Q: What does transition-state theory on r2SCAN+rVV10 give for the reaction NH3(g) → NH2* + H* (dissociative adsorption; NH2 goes to the Ge atom and H to the Sn atom) at the two atoms of one dimer (bare Ge and bare Sn) on otherwise H-terminated Ge(001)-(2×1) (2.56 nm² cell) (remark: this method missed its lab check on barriers)?
A: The base-10 logarithm of the per-site rate (s⁻¹, per free site) of barrier crossing from the gas at 1 Torr and 300 °C is -0.8, the base-10 logarithm of the per-site rate (s⁻¹, per free site) of barrier crossing from the gas at 1 Torr and 400 °C is -0.3, the base-10 logarithm of the per-site rate (s⁻¹, per free site) of barrier crossing from the gas at 1 Torr and 500 °C is 0.1, the log10 of the rate constant in s⁻¹ from the adsorbed state at 300 °C is 0.0, the log10 of the rate constant in s⁻¹ from the adsorbed state at 400 °C is 1.8 and the log10 of the rate constant in s⁻¹ from the adsorbed state at 500 °C is 3.1.

Task: estimate the transition-state theory on RPBE//r2SCAN+rVV10 result for the ligand transfer F* + Zn(CH3)2 → CH3* + ZnF(CH3), which hands CH3 to a top In atom (originally bonded to 3 O and 3 F) on fluorinated (111) facet of bixbyite In$_2$O$_3$ carrying 3.4 F per square nanometre (1.78 nm² cell) (remark: r2SCAN+rVV10 missed its lab check on barriers; a higher saddle may lie on the way; the barrier may be largely the molecule's release from another site).
Answer: log10 of the rate per empty site in s⁻¹ for gas-phase reactant at 1 Torr crossing the barrier at 150 °C -15.7, log10 of the rate per empty site in s⁻¹ for gas-phase reactant at 1 Torr crossing the barrier at 250 °C -12.5 and log10 of the rate per empty site in s⁻¹ for gas-phase reactant at 1 Torr crossing the barrier at 350 °C -10.3

Q: What does transition-state theory on r2SCAN+rVV10 give for the reaction GeH4(g) → GeH3* + H* (dissociative adsorption; GeH3 goes to the Ga atom and H to the Sb atom) at two bonded surface atoms (bare Ga and bare Sb) on bare GaSb(110) (1.58 nm² cell) (remark: this method missed its lab check on barriers)?
A: The base-10 logarithm of the per-site rate (s⁻¹, per free site) of barrier crossing from the gas at 1 Torr and 400 °C is -1.6, the base-10 logarithm of the per-site rate (s⁻¹, per free site) of barrier crossing from the gas at 1 Torr and 550 °C is -0.6, the base-10 logarithm of the per-site rate (s⁻¹, per free site) of barrier crossing from the gas at 1 Torr and 700 °C is 0.1, the log10 of the rate constant in s⁻¹ from the adsorbed state at 400 °C is 5.4, the log10 of the rate constant in s⁻¹ from the adsorbed state at 550 °C is 6.7 and the log10 of the rate constant in s⁻¹ from the adsorbed state at 700 °C is 7.6.

Task: estimate the transition-state theory on RPBE//r2SCAN+rVV10 result for the reaction Si-H* + SiH3(NSi2H6) → Si-NSi2H6* + SiH4 (ligand's swap with surface hydrogen) on Si(100)-2×1 slab with the dangling bond of every dimer atom saturated by one H (1.18 nm² cell) (remark: not checked against measurements).
Answer: log10 reaction rate (s⁻¹ per free site, from the gas, 1 Torr, 100 °C) -35.7, log10 reaction rate (s⁻¹ per free site, from the gas, 1 Torr, 200 °C) -28.3, log10 reaction rate (s⁻¹ per free site, from the gas, 1 Torr, 300 °C) -23.6 and log10 reaction rate (s⁻¹ per free site, from the gas, 1 Torr, 400 °C) -20.2

Task: estimate the transition-state theory on HSE06-D3(BJ)//r2SCAN+rVV10 result for the reaction O-H* + TiCl4 → O-TiCl3* + HCl (first ligand exchange) on chlorinated α-Al2O3(0001), with 5.1 terminal Cl and 5.1 bridging OH per nm² (1.37 nm² cell) (remark: r2SCAN+rVV10 missed its lab check on barriers).
Answer: log10 reaction rate (s⁻¹ per free site, from the gas, 1 Torr, 100 °C) -17.8, log10 reaction rate (s⁻¹ per free site, from the gas, 1 Torr, 200 °C) -13.5, log10 reaction rate (s⁻¹ per free site, from the gas, 1 Torr, 300 °C) -10.6, log10 reaction rate (s⁻¹ per free site, from the gas, 1 Torr, 400 °C) -8.6, log10 of the rate constant (s⁻¹) for reaction from the adsorbed state at 100 °C -11.1 and log10 of the rate constant (s⁻¹) for reaction from the adsorbed state at 200 °C -5.9

Q: What does transition-state theory on RPBE//r2SCAN+rVV10 give for the reaction O-H* + InMe3 → O-InMe2* + CH4 (first ligand exchange) on 4H-polytype SiC(0001) carrying one OH on every surface Si atom (0.98 nm² cell) (remark: r2SCAN+rVV10 missed its lab check on barriers; on the hexagonally stacked one of this polytype's two terraces)?
A: The log10 reaction rate (s⁻¹ per free site, from the gas, 1 Torr, 100 °C) is -15.8, the log10 reaction rate (s⁻¹ per free site, from the gas, 1 Torr, 200 °C) is -12.6, the log10 reaction rate (s⁻¹ per free site, from the gas, 1 Torr, 300 °C) is -10.5 and the log10 reaction rate (s⁻¹ per free site, from the gas, 1 Torr, 400 °C) is -9.0.

Task: estimate the transition-state theory on r2SCAN+rVV10 result for the reaction Ga(CH3)3(g) + H* → Ga(CH3)2* + CH4(g) (exchange with a surface group; the two bonds swap partners) at a surface Ge atom next to Ge on 2×1-reconstructed silicon (001) surface passivated with hydrogen (2.36 nm² cell) (remark: not checked against measurements).
Answer: log10 reaction rate (s⁻¹ per free site, from the gas, 1 Torr, 400 °C) -2.2, log10 reaction rate (s⁻¹ per free site, from the gas, 1 Torr, 600 °C) -1.3, log10 reaction rate (s⁻¹ per free site, from the gas, 1 Torr, 800 °C) -0.8, log10 reaction rate (s⁻¹ per free site, from the gas, 1 Torr, 1000 °C) -0.3, log10 of the rate constant (s⁻¹) for reaction from the adsorbed state at 400 °C 5.6 and log10 of the rate constant (s⁻¹) for reaction from the adsorbed state at 600 °C 7.0

Task: estimate the transition-state theory on rev-vdW-DF2//r2SCAN+rVV10 result for the reaction SiH2Cl2(g) → SiHCl2* + H* (dissociative adsorption; SiHCl2 goes to the B atom and H to the Ge atom) at the two atoms of one dimer (bare Ge and bare B) on clean germanium (001) surface with a 2×1 reconstruction (2.56 nm² cell) (remark: r2SCAN+rVV10 missed its lab check on barriers; a higher saddle may lie on the way; one fragment hasn't reached its own site; the saddle covers only a later part of the step).
Answer: base-10 logarithm of the per-site rate (s⁻¹, per free site) of barrier crossing from the gas at 1 Torr and 300 °C 4.0, base-10 logarithm of the per-site rate (s⁻¹, per free site) of barrier crossing from the gas at 1 Torr and 400 °C 3.6, base-10 logarithm of the per-site rate (s⁻¹, per free site) of barrier crossing from the gas at 1 Torr and 500 °C 3.4, log10[k(300 °C)/s⁻¹], starting from the first state of the path 9.9, log10[k(400 °C)/s⁻¹], starting from the first state of the path 10.3 and log10[k(500 °C)/s⁻¹], starting from the first state of the path 10.7

Task: estimate the transition-state theory on RPBE//r2SCAN+rVV10 result for the reaction NH2* + N2H4 → NHNH2* + NH3 (surface group's replacement) on amorphous Si2N2O with 1.7 NH2, 3.4 OH and 3.4 NH per nm² (1.18 nm² cell) (remark: not checked against measurements; its edge-sharing tetrahedra may be unusually reactive; one patch of a glass that a learned potential made).
Answer: log10 reaction rate (s⁻¹ per free site, from the gas, 1 Torr, 100 °C) -18.1, log10 reaction rate (s⁻¹ per free site, from the gas, 1 Torr, 200 °C) -14.2, log10 reaction rate (s⁻¹ per free site, from the gas, 1 Torr, 300 °C) -11.6 and log10 reaction rate (s⁻¹ per free site, from the gas, 1 Torr, 400 °C) -9.8

Task: estimate the transition-state theory on ωB97M-V//r2SCAN+rVV10 result for the reaction AsH3(g) → AsH2* + H* (dissociative adsorption; AsH2 goes to the Al atom and H to the As atom) at two bonded surface atoms (bare Al and bare As) on bare GaAs(110) (1.35 nm² cell) (remark: r2SCAN+rVV10 missed its lab check on barriers; a higher saddle may lie on the way).
Answer: base-10 logarithm of the per-site rate (s⁻¹, per free site) of barrier crossing from the gas at 1 Torr and 400 °C -2.0, base-10 logarithm of the per-site rate (s⁻¹, per free site) of barrier crossing from the gas at 1 Torr and 550 °C -1.0, base-10 logarithm of the per-site rate (s⁻¹, per free site) of barrier crossing from the gas at 1 Torr and 700 °C -0.4, log10 of the rate constant in s⁻¹ from the adsorbed state at 400 °C 2.7, log10 of the rate constant in s⁻¹ from the adsorbed state at 550 °C 4.5 and log10 of the rate constant in s⁻¹ from the adsorbed state at 700 °C 5.8

Task: estimate the transition-state theory on HSE06-D3(BJ)//r2SCAN+rVV10 with a ωB97M-V cluster correction result for the reaction O-H* + BF3 → O-BF2* + HF (first ligand exchange) on α-cristobalite SiO2(101) with 4.9 single silanols per nm² (1.63 nm² cell) (remark: r2SCAN+rVV10 missed its lab check on barriers).
Answer: log10 reaction rate (s⁻¹ per free site, from the gas, 1 Torr, 100 °C) -0.5, log10 reaction rate (s⁻¹ per free site, from the gas, 1 Torr, 200 °C) -0.3, log10 reaction rate (s⁻¹ per free site, from the gas, 1 Torr, 300 °C) -0.2, log10 reaction rate (s⁻¹ per free site, from the gas, 1 Torr, 400 °C) -0.1, log10 of the rate constant (s⁻¹) for reaction from the adsorbed state at 100 °C 2.9 and log10 of the rate constant (s⁻¹) for reaction from the adsorbed state at 200 °C 4.8

Task: estimate the transition-state theory on HSE06-D3(BJ)//r2SCAN+rVV10 with a ωB97M-V cluster correction result for the etch step (*Ge)(*GeH)2Ge(OCH3) + H2O(g) → (*Ge)(*GeH)Ge(OCH3)(OH) + *GeH2 (H2O breaking the Ge-Ge chain bond) on Ge(110) with a monolayer of H (one on each outermost Ge atom) (1.36 nm² cell) (remark: r2SCAN+rVV10 missed its lab check on barriers).
Answer: log10 reaction rate (s⁻¹ per free site, from gas, 1 Torr, 25 °C) -29.4, log10 reaction rate (s⁻¹ per free site, from gas, 1 Torr, 250 °C) -15.7, log10 reaction rate (s⁻¹ per free site, from gas, 1 Torr, 600 °C) -8.3, log10 of the rate constant in s⁻¹ for reaction from the adsorbed state at 25 °C -23.5 and log10 of the rate constant in s⁻¹ for reaction from the adsorbed state at 250 °C -8.5